Calculations on the band of the Si-O stretch of OH bonded to Si (mixed with the motion of the slab's own bonds; one mode per cell) at the reacting site after the step O-HfCl3* + H2Se → O-HfCl2(SeH)* + HCl (earlier: HfCl4 binds at O-H and loses Cl as HCl) on α-cristobalite SiO2(101) with 4.9 single silanols per nm² (1.6 nm² cell) with PBEsol (remark: the product may have lower forms) yield a mean length of the bonds involved in the stretch of 1.625 Å.
Calculations on polar orthorhombic (Pca21) ZrO2 with Ca on 6.25% of the cation sites and Mo on 6.25% of the cation sites (zero stress, one Zr28Ca2Mo2O64 SQS supercell, coherent switching, oxygen moving across the cation planes, Pbcm pathway) with r²SCAN+rVV10 yield a transition-state volume per cation of 33.21 Å^3 and a computed E_gap (at the transition state) of 2.25 eV.